harmonic transition-state theory on optB88-vdW//rev-vdW-DF2 gives the reaction MoOCl2* → MoCl2* + O* on Mo/Si-terminated tetragonal MoSi2(110) (remark: the same calculation in rev-vdW-DF2 missed its lab check on barriers) a log10 of the forward rate constant in s⁻¹ at 200 °C of 4.9, a log10 of the forward rate constant in s⁻¹ at 300 °C of 6.4, a log10 of the forward rate constant in s⁻¹ at 400 °C of 7.5 and a log10 of the reverse rate constant in s⁻¹ at 300 °C, per site at unit coverages of 7.5.
harmonic transition-state theory on RPBE//rev-vdW-DF2 gives the reaction CHCH(C)O* → CHCHO* + C* on Ir(211) a log10 of the forward rate constant in s⁻¹ at 200 °C of 7.2, a log10 of the forward rate constant in s⁻¹ at 300 °C of 8.3, a log10 of the forward rate constant in s⁻¹ at 400 °C of 9.0 and a log10 of the reverse rate constant in s⁻¹ at 300 °C, per site at unit coverages of -0.7.
harmonic transition-state theory on rev-vdW-DF2 predicts that the reaction Ti(N(CH3)2)2* + H* → Ti(N(CH3)2)* + HN(CH3)2* on Al-terminated Al3Ti(110) (remark: this method missed its lab check on barriers; the saddle is only one stage's, and another may be higher; DFT didn't follow the whole path) has a log10 of the forward rate constant in site⁻¹ s⁻¹ at 200 °C and unit coverages of -2.8, a log10 of the forward rate constant in site⁻¹ s⁻¹ at 300 °C and unit coverages of 0.1 and a log10 of the forward rate constant in site⁻¹ s⁻¹ at 400 °C and unit coverages of 2.2.
harmonic transition-state theory on optB88-vdW//rev-vdW-DF2 gives SiH(CH3)2* dissociation into SiHCH3* and CH3* on Mo(110) (remark: the same calculation in rev-vdW-DF2 missed its lab check on barriers) a log10 of the forward rate constant in s⁻¹ at 200 °C of 7.7, a log10 of the forward rate constant in s⁻¹ at 300 °C of 8.6, a log10 of the forward rate constant in s⁻¹ at 400 °C of 9.2 and a log10 of the reverse rate constant in s⁻¹ at 300 °C, per site at unit coverages of 2.7.
harmonic transition-state theory on rev-vdW-DF2 gives conversion of the ring species cyclo[C(CCH2)CCHCHCH]* to cyclo[C(CCH)CCHCHCH]* with release of H* onto Al/Ni-terminated NiAl(110) (remark: this method missed its lab check on barriers) a log10 of the forward rate constant in s⁻¹ at 200 °C of 3.9, a log10 of the forward rate constant in s⁻¹ at 300 °C of 5.6, a log10 of the forward rate constant in s⁻¹ at 400 °C of 6.8 and a log10 of the reverse rate constant in s⁻¹ at 300 °C, per site at unit coverages of 6.7.
harmonic transition-state theory on rev-vdW-DF2 gives the step with initial state cyclo[C(C(CH)(CH3))CHCHC(CH2)CHCH]* and final state cyclo[C(C(C)(CH3))CHCHC(CH2)CHCH]* + H* on Ru (0001) (remark: this method missed its lab check on barriers) a log10 of the forward rate constant in s⁻¹ at 200 °C of 11.0, a log10 of the forward rate constant in s⁻¹ at 300 °C of 11.3, a log10 of the forward rate constant in s⁻¹ at 400 °C of 11.6 and a log10 of the reverse rate constant in s⁻¹ at 300 °C, per site at unit coverages of 7.8.
harmonic transition-state theory on RPBE//rev-vdW-DF2 gives CCHCHCO* dissociation into CHCHC* and CO* on Rh(111) a log10 of the forward rate constant in s⁻¹ at 200 °C of 6.8, a log10 of the forward rate constant in s⁻¹ at 300 °C of 8.1, a log10 of the forward rate constant in s⁻¹ at 400 °C of 9.0 and a log10 of the reverse rate constant in s⁻¹ at 300 °C, per site at unit coverages of 1.9.
harmonic transition-state theory on RPBE//rev-vdW-DF2 predicts that the reaction Al(CH3CH(CH2)CH3)3Cl* + TaCl4* → Al(CH3CH(CH2)CH3)2Cl* + Ta(CH3CH(CH2)CH3)Cl4* on Al-terminated Al3Ta(110) (remark: the program warned about an electronic state; the surface itself rearranges) has a log10 of the forward rate constant in site⁻¹ s⁻¹ at 200 °C and unit coverages of -11.5, a log10 of the forward rate constant in site⁻¹ s⁻¹ at 300 °C and unit coverages of -7.5 and a log10 of the forward rate constant in site⁻¹ s⁻¹ at 400 °C and unit coverages of -4.6.
harmonic transition-state theory on RPBE//rev-vdW-DF2 gives Ta(HF)NF3* → TaNF3* + HF* on the N-terminated ε-TaN(10-11) surface (remark: freeing the products takes more than this barrier; only an estimate, as no saddle converged; a reactant or product has no intact minimum; further bonds break past the saddle) a log10 of the forward rate constant in s⁻¹ at 200 °C of 12.4, a log10 of the forward rate constant in s⁻¹ at 300 °C of 12.4 and a log10 of the forward rate constant in s⁻¹ at 400 °C of 12.4.
harmonic transition-state theory on rev-vdW-DF2 predicts that *SiH3SiH2 → *SiH3 + *SiH2 on the Si-terminated (110) facet of Mo3Si (remark: this method missed its lab check on barriers; an adsorbate has partly split) has a log10 of the forward rate constant in s⁻¹ at 200 °C of 8.7, a log10 of the forward rate constant in s⁻¹ at 300 °C of 9.5 and a log10 of the forward rate constant in s⁻¹ at 400 °C of 10.0.
harmonic transition-state theory on RPBE//rev-vdW-DF2 gives the reaction Co(tmeda)Cl2* + H* → Co(tmeda)Cl* + HCl* on Co/Si-terminated CoSi(100) (tmeda: tetramethylethylenediamine) (remark: the barrier may be far too high, as the path may not begin at the reactant's lowest pose; probably too high; only an estimate, as no saddle converged) a log10 of the forward rate constant in site⁻¹ s⁻¹ at 200 °C and unit coverages of 1.0, a log10 of the forward rate constant in site⁻¹ s⁻¹ at 300 °C and unit coverages of 3.6, a log10 of the forward rate constant in site⁻¹ s⁻¹ at 400 °C and unit coverages of 5.4 and a log10 of the reverse rate constant in s⁻¹ at 300 °C, per site at unit coverages of 10.9.
harmonic transition-state theory on r²SCAN+rVV10//rev-vdW-DF2 predicts that the surface reaction SiClI(a) → SiCl(a) + I(a) on the Si termination of TiSi(210) (unit cell axes b < c < a) (remark: the same calculation in rev-vdW-DF2 missed its lab check on barriers) has a log10 of the forward rate constant in s⁻¹ at 200 °C of 10.8, a log10 of the forward rate constant in s⁻¹ at 300 °C of 11.1, a log10 of the forward rate constant in s⁻¹ at 400 °C of 11.3 and a log10 of the reverse rate constant in s⁻¹ at 300 °C, per site at unit coverages of 12.2.